{"formula": "Cu2InSn", "sg": "Amm2", "xc": "r2SCAN meta-GGA", "ratio of absorption cross-section to particle volume for a small sphere suspended in water at wavelengths of 400 to 700 nm [μm²/μm³]": 10, "ratio of absorption cross-section to particle volume for a small sphere suspended in water at wavelengths of 700 to 1350 nm [μm²/μm³]": 2.4}
{"formula": "CaYbHg2Sn2", "sg": "P3m1", "xc": "r2SCAN meta-GGA", "V/N [Å³ per atom]": 26.1}
{"formula": "K3NaPb2O6", "sg": "C2/m", "xc": "r²SCAN shifted to the HSE06 gap", "lowest photon energy with direct absorption coefficient α_dir ≥ 1 μm⁻¹ [eV]": 2.97, "computed absorption onset energy minus bandgap [eV]": 0.33, "lowest photon energy with direct absorption coefficient α_dir ≥ 10 μm⁻¹ [eV]": 3.40, "absorption coefficient at 589 nm from direct transitions [per μm]": 0.00, "ideal solar cell efficiency for a 0.5 μm thick absorber with direct absorption only [%]": 4.9}
{"formula": "InLa2Rh2", "sg": "Immm", "xc": "r2SCAN meta-GGA", "second-order elastic constant C44 [GPa]": 13.5, "second-order elastic constant C55 [GPa]": 10.8, "second-order elastic constant C66 [GPa]": 8.0}
{"formula": "PbAl2GeO6", "sg": "C2/c", "xc": "r2SCAN meta-GGA", "minimum Ge–O interatomic distance [angstrom]": 1.73, "minimum Al–O interatomic distance [angstrom]": 1.75, "minimum Pb–O interatomic distance [angstrom]": 2.53}
{"formula": "Yb4Rh7Sb6", "sg": "Im-3m", "xc": "r2SCAN meta-GGA", "Bader volume averaged over Yb sites [Å^3]": 14.9, "Bader volume averaged over Rh sites [Å^3]": 19.5, "Bader volume averaged over Sb sites [Å^3]": 22.5}
{"formula": "Al2Au3Ti4", "sg": "C2/m", "xc": "r2SCAN meta-GGA", "D(E_F) with spin-orbit interaction [per eV per atom]": 0.56}
{"formula": "Na3PrS6Tm2", "sg": "C2/m", "xc": "r2SCAN meta-GGA", "energy offset between the first and second valence bands [eV]": 0.00}